Simulation summary

We ran MACE-MPA-0 (machine-learned potential) on Ga_B (3-fold site) in TaMn2B4 (Immm) (1 in 20) and found that its substitution energy E_sub is 4.27 eV.

We ran LDA on Hg_Ga in Ba2RuIrGa6 (Fm-3m) (1 in 24) (remark: doubtful: it includes the strain energy of another functional's geometry) and found that its substitution energy E_sub is 0.53 eV.

We ran PBEsol on Se_Bi in a sheet of CuZnBi (1 in 8) and found that its substitution energy E_sub is -0.56 eV.

We ran r2SCAN+SOC on Ga substituting for Si in V6RhSi (Pm-3) (1 in 4) and found that its substitution energy E_sub is 0.80 eV.

We ran PET-OMat-S (machine-learned potential) on Sb_Si in Cu2FeSiSe4 (Fmm2) (1 in 4) (remark: doubtful) and found that its substitution energy E_sub is 0.94 eV.

When B_C (next to 3 Ti and 3 V) in Ti5V3C2N2 (Cm) (1 in 4) is calculated with r2SCAN+D3(BJ), the substitution energy E_sub is 1.08 eV.

When Ni_Co in V6RhCo (Pm-3) (1 in 4) is calculated with r2SCAN+rVV10, the substitution energy E_sub is -0.05 eV.

When Fe_Mn in MnNi3 (P6_3/mmc) (1 in 6) is calculated with OFR2 (remark: doubtful: it includes the strain energy of another functional's geometry), the substitution energy E_sub is 0.04 eV.

We ran r2SCAN on Mo_Ti (site 1 of 2) in Ti4SnC2Se (P-6m2) (1 in 16) and found that its substitution energy E_sub is 1.94 eV.

When Sb_Se in ordered Cd0.25Hg0.75Se0.25Te0.75 (R3m) (1 in 4) is calculated with LDA (remark: doubtful: it includes the strain energy of another functional's geometry), the substitution energy E_sub is 0.93 eV.

We ran HSE06 on Cd substituting for Ga in Sc2Cu3Ga (R-3m) (1 in 4) and found that its substitution energy E_sub is 1.21 eV.

We ran HSE06 on Sn_In (site 1 of 5) in ordered In2.5Al0.5N2As (P3m1) (1 in 15) (remark: doubtful: it includes the strain energy of another functional's geometry) and found that its substitution energy E_sub is 0.46 eV.

We ran r2SCAN+D4+SOC on Cl_Te (next to 2 Hg and 2 Zn) in ordered Hg0.5Zn0.5Se0.25Te0.75 (P-4m2) (1 in 12) (remark: doubtful: it includes the strain energy of another functional's geometry) and found that its substitution energy E_sub is 0.05 eV.

When Co substituting for Rh (next to 8 Al and 6 Rh) in Rh4CuAl3 (Pmmm) (1 in 16) is calculated with PET-OMat-S (machine-learned potential), the substitution energy E_sub is 1.14 eV.

When As_P (site 4 of 4) in In2GaBP4 (Pm) (1 in 16) is calculated with LDA, the substitution energy E_sub is -0.14 eV.

When Cr_W in TaWMoP3 (R3) (1 in 4) is calculated with r2SCAN, the substitution energy E_sub is 0.46 eV.